Calculated properties

Formula & System & Functional & Remark & ¹⁷O NMR quadrupolar coupling parameter C_Q [MHz] & ηQ \\
\hline
amorphous InGaZnO4 & O atom (neighbours Ga at 1.84 Å (which has 4 O), Zn at 1.89 Å (4 O), Zn at 1.89 Å (4 O); 2.3 Å from the defect) at an O vacancy holding one H (charge -1; as H on metal; the missing O was bonded to 1 In, 1 Ga and 2 Zn; nearest metals Ga at 1.7 Å, Zn at 2.0 Å, Zn at 2.4 Å, In at 3.1 Å and Ga at 3.2 Å) & LAK on r2SCAN geometries & such values missed their lab check; a learned potential made the glass; it may ionize in a larger cell; metals trap two of the electrons, and in HSE06 such forms are almost never as stable as charge +1; the sign means little, as η is near 1 & -3.42 & 0.97 \\